Computed values

Formula, Symmetry, Case, Method, Remark, Surface energy [J/m²], expt.
SnGeTe2(010) surface, "Cm, no. 8", film thickness 10.7 Å, r2SCAN, -, 0.30, -
wurtzite indium antimonide(10-10) surface, -, film thickness 4.1 Å, PBE, -, 0.28, -
HgCdSeTe, R3m, "(11-20) surface, 9.1 Å film", PET-MAD-S 1.6 (machine-learned potential), -, 0.24, -
Al2Ga3P5(11-20) surface, "R3m, no. 160", film thickness 7.7 Å, r2SCAN, doubtful: it includes the strain energy of another functional's geometry, 0.96, -
Ru2WTi(110) surface, "P4/mmm, no. 123", film thickness 8.4 Å, LDA, doubtful: it includes the strain energy of another functional's geometry, 2.87, -
cobalt(111) surface, "Fm-3m, no. 225", film thickness 8.1 Å, PBEsol, doubtful: it includes the strain energy of another functional's geometry, 2.39, "Co (Fm-3m): mean surface energy = 2.282 J/m² (high temperature, near melting point)"
orthorhombic magnesium germanium nitride(100) surface, -, film thickness 8.2 Å, PBE, doubtful: it includes the strain energy of another functional's geometry, 1.62, -
Fe3Mn2(001) surface, "C2/m, no. 12", film thickness 8.8 Å, PBEsol, -, 3.07, -
rutile germania(100) surface, -, film thickness 4.4 Å, PBEsol, -, 1.06, -
fcc titanium(001) surface, -, film thickness 8.2 Å, PW91, doubtful: it includes the strain energy of another functional's geometry, 1.59, "Ti (phase not stated): mean surface energy = 1.7 J/m² (high temperature, printed temperature unit doubtful)"
In5N2P3, R3m, "(11-20) surface, 5.8 Å film", r2SCAN, -, 0.69, -
Ni2LaSi(11-20) surface, "R-3m, no. 166", film thickness 6.0 Å, PBE, doubtful: it includes the strain energy of another functional's geometry, 1.41, -
zinc-blende boron nitride(110) surface, -, film thickness 7.7 Å, PBE, doubtful: it includes the strain energy of another functional's geometry, 2.81, -
Ru2Pt, Immm, "(010) surface, 9.6 Å film", PBE, -, 2.79, -
NbTiSiGe(010) surface, "Cm, no. 8", film thickness 5.4 Å, revPBE, doubtful: it includes the strain energy of another functional's geometry, 1.24, -
hexagonal gadolinium chloride(0001) surface, -, film thickness 8.1 Å, revPBE, doubtful: it includes the strain energy of another functional's geometry, -0.38, -
Rh3Al, P63/mmc, "(0001) surface, 4.3 Å film", PBEsol, -, 2.17, -
CoIr2, C2/c, "(001) surface, 4.3 Å film", PBEsol, -, 2.54, -
GaBiO3(001) surface, "C2/m, no. 12", film thickness 20.7 Å, PBEsol, doubtful: it includes the strain energy of another functional's geometry, 0.43, -
AlScN2(010) surface, "Cm, no. 8", film thickness 10.2 Å, PET-OMat-S (machine-learned potential), -, 1.56, -
GeSiO4(001) surface, "P21/c, no. 14", film thickness 7.1 Å, PBEsol+D3, doubtful: it includes the strain energy of another functional's geometry, 2.26, -
TiZrSi4(010) surface, "Amm2, no. 38", film thickness 5.4 Å, r2SCAN, -, 2.12, -
In3P2As(100) surface, "Imm2, no. 44", film thickness 8.3 Å, PET-OMat-S (machine-learned potential), -, 0.52, -
cobalt monoboride(001) surface, "Pnma, no. 62", film thickness 5.9 Å, MACE-MPA-0 (machine-learned potential), -, 2.54, -
CuNiCo(010) surface, "Imm2, no. 44", film thickness 5.4 Å, PBE, -, 2.09, -
orthorhombic PtSi, Pnma, "(010) surface, 7.3 Å film", PET-OMat-S (machine-learned potential), -, 1.39, -
AuCu3-type In3Sc(111) surface, -, film thickness 10.3 Å, MACE-MPA-0 (machine-learned potential), -, 0.61, -
Zr5HfN6(010) surface, "C2/m, no. 12", film thickness 4.8 Å, PET-OMAD-S (machine-learned potential), -, 2.88, -
SnCuAg2(010) surface, "P21/m, no. 11", film thickness 4.5 Å, PBEsol, -, 0.86, -
scandium aluminate(11-20) surface, "R3c, no. 161", film thickness 7.5 Å, LDA, -, 1.81, -
cubic double perovskite BYNO(110) surface, -, film thickness 12.0 Å, PBEsol, doubtful: it includes the strain energy of another functional's geometry, 1.28, -
layered hexagonal aluminum nitride(10-10) surface, -, film thickness 8.6 Å, MACE-MPA-0 (machine-learned potential), -, 1.70, -